Computed values

formula	symmetry	method	formation energy per atom [eV/atom]
La2Pd5Ga	I4mm	r2SCAN meta-GGA	-0.79
La2SnP	Cmcm	r2SCAN+rVV10	-1.35
C18H14Cl4CuN4O10	P-1	r2SCAN+rVV10	-0.44
Au1 C1 Co1 La2	P4/mmm	r2SCAN meta-GGA	-0.48
Ba2Cu3O5	Immm	r2SCAN meta-GGA	-1.59
Ag1 Se2 Te1	Pmn2₁	r2SCAN+rVV10	-0.01
Au1 Ba1 Mg1 Sn2	I4̄m2	r2SCAN meta-GGA	-0.61
Ba3 P3 Si1	Cmce	r2SCAN+rVV10	-1.06